[PBEsol ΔSCF on r²SCAN+rVV10 geometries] a-Al₂O₃ functionalized with OH at 7.2 groups/nm², C atom (bonded to 2 H, C and Si) of intact adsorbed (3-aminopropyl)triethoxysilane, coverage 0.45 per nm² (remark: not checked against measurements; one small patch, and a learned potential made the glass; the surface is metastable, as it has a lower form): core-level C 1s binding-energy shift (relative to C bonded to 2 H, C and Si in gaseous APTES) = 0.00 eV
[r²SCAN ΔSCF on r²SCAN+rVV10 geometries] clean Ru(0001) surface, C atom (bonded to H and 2 C, and to Ru of the surface; C-C 1.44 Å, C-surface Ru 2.17 Å; one of 2 alike) of intact adsorbed PhSH, coverage 0.99 per nm² (remark: not checked against measurements; at best metastable, as a reacted form is lower): core-level C 1s binding-energy shift (relative to C bonded to H and 2 C in gaseous PhSH, C-C 1.39 Å, the higher in binding energy of 2 such, after adding the adsorbate-free surface's work function) = -1.03 eV, initial-state part of the C 1s shift (relative to C bonded to H and 2 C in gaseous PhSH, C-C 1.39 Å, the higher in binding energy of 2 such, after adding the adsorbate-free surface's work function) = 1.68 eV, final-state (screening) part of the C 1s shift (relative to C bonded to H and 2 C in gaseous PhSH, C-C 1.39 Å, the higher in binding energy of 2 such, after adding the adsorbate-free surface's work function) = -2.71 eV
[r²SCAN ΔSCF on r²SCAN+rVV10 geometries] bare monoclinic HfO2(-111), C atom (bonded to 3 H and Si; one of 3 alike) of intact adsorbed SiMe3(NMe2), coverage 0.76 per nm² (remark: not checked against measurements): C 1s CLS (reference: C bonded to 3 H and 1 Si in gaseous TMSDMA) = 0.25 eV
[r²SCAN ΔSCF] 4H-SiC (P63mc), O on C's site next to interstitial H, 4H polytype, charge -1, on the C site with 4 Si at 1.89 Å, atom: C with 4 Si at 1.84 to 1.89 Å, 2.3 Å from the defect (remark: such values missed their lab check): C 1s binding energy shift with respect to the corresponding site in the pristine bulk = -0.69 eV, C 1s core-level binding energy shift relative to the average over C sites in the perfect crystal = -0.71 eV, initial-state contribution to the C 1s core-level shift relative to the same site in the perfect crystal = -0.65 eV, core-hole screening component of the carbon 1s XPS chemical shift vs. the same crystallographic site in the defect-free crystal = -0.04 eV
[HSE06 ΔSCF on r²SCAN+rVV10 geometries] low-cristobalite SiO₂ (101) facet terminated by single silanols at 4.9/nm², C atom (in C7H11Ru; bonded to H, 2 C and Ru) of the adsorbed product of the step O-H* + Ru(EtCp)(dmpd) → O-Ru(dmpd)* + EtCpH (dmpd = 2,4-dimethylpentadienyl), coverage 0.61 per nm² (remark: not checked against measurements; the product may have lower forms): core-level C 1s binding-energy shift (relative to C bonded to H, 2 C and Ru in gaseous Ru(EtCp)(dmpd), C-C 1.43 Å, C-Ru 2.22 Å) = 0.90 eV
[r²SCAN ΔSCF on r²SCAN+rVV10 geometries] Ir(111), with a quarter layer of O in fcc hollows (2×2), C atom (bonded to 2 H, N and C) of intact adsorbed HNEtMe, coverage 0.98 per nm² (remark: not checked against measurements): core-level C 1s binding-energy shift (relative to C bonded to 2 H, N and C in gaseous HNEtMe, after adding the adsorbate-free surface's work function) = -0.42 eV, initial-state part of the C 1s shift (relative to C bonded to 2 H, N and C in gaseous HNEtMe, after adding the adsorbate-free surface's work function) = 1.83 eV, final-state (screening) part of the C 1s shift (relative to C bonded to 2 H, N and C in gaseous HNEtMe, after adding the adsorbate-free surface's work function) = -2.25 eV
[RPBE ΔSCF on r²SCAN+rVV10 geometries] clean W(110) surface, C atom (in C2H6In; bonded to 3 H and In; one of 2 alike) of the adsorbed product of the step InMe3 → InMe2* + Me*, coverage 0.88 per nm² (remark: not checked against measurements; the product may have lower forms): EB(C 1s) + Φ(adsorbate-free surface) − EB(C 1s, C bonded to 3 H and In in gas-phase InMe3) = -1.61 eV
[PBEsol ΔSCF on r²SCAN+rVV10 geometries] β-Si3N4(0001) with 6.0 NH2 and 6.0 NH per nm², C atom (in C9H24N3Zr; bonded to 3 H and N; one of 3 alike) of the adsorbed product of the step N-H* + Zr(NEtMe)4 → N-Zr(NEtMe)3* + HNEtMe, coverage 0.67 per nm² (remark: not checked against measurements; the product may have lower forms): C 1s chemical shift relative to C bonded to 3 H and N in gaseous tetrakis(ethylmethylamido)zirconium, averaged over 4 such atoms = -1.58 eV
[PBEsol ΔSCF on r²SCAN+rVV10 geometries] a-Ta₂O₅ functionalized with OH at 4.7 groups/nm², C atom (in C3H8AlO2; bonded to 3 H and C; one of 2 alike) of the adsorbed product of the step O-AlMe(OiPr)* + H2O → O-Al(OH)(OiPr)* + CH4 (earlier: AlMe2(OiPr) monomer binds at O-H and loses Me as CH4), coverage 0.79 per nm² (remark: not checked against measurements; one small patch, and a learned potential made the glass; the surface is metastable, as it has a lower form; the product may have lower forms): C 1s core-level shift with respect to C bound to 3 H and one C in gas-phase dimethylaluminum isopropoxide (DMAI) = -1.14 eV
[PBEsol ΔSCF on r²SCAN+rVV10 geometries] anatase TiO₂(001) hydroxylated to 4.7 terminal OH groups/nm², C atom (in CH3O3S; bonded to 3 H and S) of the adsorbed product of the step OH* + MeSO3H → O3SMe* + H2O, coverage 0.78 per nm² (remark: not checked against measurements; the real surface's full reconstruction is left out; the product may have lower forms): C 1s core-electron binding energy shift (ΔCEBE) from C attached to 3 H and one S in gaseous MsOH = -1.04 eV